DFT results

We ran SevenNet-l3i5 (machine-learned potential) on Hg2Zn5S6Se (space group R3m, #160) and found that its Voigt–Reuss–Hill shear modulus is 20.61 GPa, its Young's modulus (Voigt–Reuss–Hill average) is 55.49 GPa, its single-crystal elastic constant C11 is 89.95 GPa, its single-crystal elastic constant C12 is 44.13 GPa, its single-crystal elastic constant C13 is 40.62 GPa and its single-crystal elastic constant C33 is 113.6 GPa.

When the sodium tin oxide Na2Sn2O5 (space group P4/mmm, #123) is calculated with SevenNet-l3i5 (machine-learned potential), the average volume per atom is 14.2 Å^3/atom.

We ran PET-OMAD-S (machine-learned potential) on Sc2Pb2CP2 (space group P-6m2, #187) and found that its single-crystal elastic constant C44 is 9.23 GPa.

When AgVOSe (space group Pmm2, #25) is calculated with DFT-PBEsol, the density of states within about 0.2 eV of the Fermi energy is 0.474 states/eV per atom, the avg. Fermi velocity vF is 2.842 10⁵ m/s, the spin polarization near the Fermi level is 58.93 % and the maximum atom-resolved spin moment is 1.744 μB.

We ran DFT-PBE on the Tb-Ni-Sn compound TbNi5Sn (space group P6_3/mmc, #194) and found that its cell parameter a is 4.868 Å and its c-axis length is 19.54 Å.

When tetragonal Ruddlesden-Popper Sr3Hf2O7 (space group I4/mmm, #139) (+1.6% biaxial strain parallel to (001)) is calculated with DFT-PBE, the harmonic mean of the directional hole effective masses is 1.504 m₀, the E(ε) − E(0) is 6.713 meV per atom and the mean biaxial stress (tension positive) is 4.301 GPa.

We ran DFT-HSE06 on an ultrathin sheet of As3In2GaSe6Te3 and found that its theoretical lowest direct bandgap is 1.165 eV.

We ran PET-OMat-S (machine-learned potential) on YLuAl2O6 (space group I-42m) (at 10 GPa) (remark: without LO-TO splitting) and found that its ω_max(Γ) is 831 cm^-1.

When BScN2 (space group P-4m2, #115) is calculated with GW (G0W0@PBE), the theoretical energy gap is 1.75 eV.

We ran r2SCAN+D3(BJ) on the bismuth germanide Bi4Ge (space group I4/mmm, #139) and found that its density of states within about 0.2 eV of the Fermi energy is 0.556 states/eV per atom.

When L12 NbZn3 (space group Pm-3m) is calculated with DFT-PBE, the E_form is -0.16 eV atom⁻¹.

We ran rev-vdW-DF2 on Ge2SSe (space group P2_1/m, #11) (ε_[010] = -1.5%, uniaxial) and found that its average volume per atom is 22.2 Å^3/atom.